Formula & Symmetry & System & Method & Remark & Result \\
\hline
CuCsS & Cmcm & - & r²SCAN & without LO-TO splitting & ω_max(Γ) 422 cm⁻¹ \\
RbLiMgO2 & C2/m & - & r²SCAN & - & calculated direct band gap 4.173 eV \\
Zn4Cd3S7 & R3m & - & HSE06 & - & calculated direct band gap 2.426 eV; harmonic mean of the directional hole effective masses 0.556 mₑ \\
CdGeN2 & R-3m & - & r²SCAN & - & crystallographic density D_x 5.392 g cm⁻³; average nearest-neighbour interatomic distance 1.869 Å; a 3.660 Å; c-axis length 16.97 Å; mean bond length between the Ge site and its 2 nearest neighbours 1.692 Å \\
AlCu7 & Fm-3m & - & LDA & - & electronic density of states near the Fermi level (within about 0.2 eV) 0.264 states/eV per atom \\
Ca2Pd2Si & Immm & on the lattice of La2Pd2Si & PBEsol & - & calculated electronic band gap 0.00 eV \\
MgBaO2 & P4/nmm & - & MACE-MPA-0 (machine-learned potential) & - & atomic volume 15.8 Å^3/atom \\
InAl2GaAs2PSb & Pm & - & WC & doubtful: the gap is so narrow that the bands may be crossed or inverted & calculated electronic band gap 0.10 eV \\
IrNi3 & Pm-3m & - & BLYP & - & calculated electronic band gap 0.00 eV \\
Na2SeS & P63mc & - & SOGGA11-X & - & atomic volume 24.3 Å^3/atom \\
Heusler InNi2Mg & Fm-3m & - & MS-PBEl & - & atomic volume 14.4 Å^3/atom \\
HgNa2SiS3Se & Cm & keeping the Ag2HgSiS3Se lattice & SevenNet-0 (machine-learned potential) & doubtful: a control may not isolate what it is meant to, or may not be quite as described; without LO-TO splitting & ω_max(Γ) 504 cm⁻¹ \\